r²SCAN predicts that CoNi3Cu2Sn6 [P-3m1] has a ΔE_f of -0.08 eV atom⁻¹.
GGA-PBE gives SnGe [P6_3mc, no. 186] a ΔE_f of 0.04 eV atom⁻¹.
GGA-PBEsol gives HfTa3Si4 [Pm] (remark: doubtful: it includes the strain energy of another functional's geometry) a ΔE_f of -0.57 eV atom⁻¹.
r²SCAN+rVV10 predicts that Pb2TiSnO6 [P4/mmm, no. 123] (remark: doubtful: it includes the strain energy of another functional's geometry) has a ΔE_f of -2.18 eV atom⁻¹.
r²SCAN gives Mg3Ag2P2S [P4/mmm, no. 123] a ΔE_f of -0.56 eV atom⁻¹.
GGA-PBE predicts that YSc2N3 [P-3m1, no. 164] has a ΔE_f of -1.78 eV atom⁻¹.
Experimentally, Fe3O4 (Fd-3m) has a formation enthalpy of -1118.4 kJ/mol (magnetite, 298.15 K). r²SCAN gives magnetite (Fe3O4) [Fd-3m, no. 227] (remark: not the ground state) a ΔE_f of -1.54 eV atom⁻¹.
When MoO2 (P42/mnm) is measured, the formation enthalpy is -130 kcal/mol (tetragonal, TiO2 type, 298 K). LDA predicts that rutile-type MoO2 has a ΔE_f of -2.34 eV atom⁻¹.
MS2 gives NiAu2InSn [P3m1, no. 156] (remark: doubtful: it includes the strain energy of another functional's geometry) a ΔE_f of -0.02 eV atom⁻¹.
r²SCAN predicts that CrTiCN [R3m, no. 160] (remark: doubtful: it includes the strain energy of another functional's geometry) has a ΔE_f of -0.93 eV atom⁻¹.
PET-OMat-S (machine-learned potential) predicts that Pb5GeSi2 [Cm, no. 8] has a ΔE_f of 0.38 eV atom⁻¹.
r²SCAN+rVV10 predicts that Cd2SeTe [P4/nmm, no. 129] (initialized in the P4/nmm phase) has a ΔE_f of -0.50 eV atom⁻¹.
LAK gives epsilon-Ag2V4O11 (remark: doubtful: it includes the strain energy of another functional's geometry) a ΔE_f of -2.26 eV atom⁻¹.
rev-vdW-DF2 gives PbBi2S2Te2 [R3m] a ΔE_f of -0.12 eV atom⁻¹.
GGA-PBEsol predicts that CuMnSb [I-4m2, no. 119] has a ΔE_f of 0.15 eV atom⁻¹.
RPBE predicts that AlScO3 [C2/m, no. 12] has a ΔE_f of -3.11 eV atom⁻¹.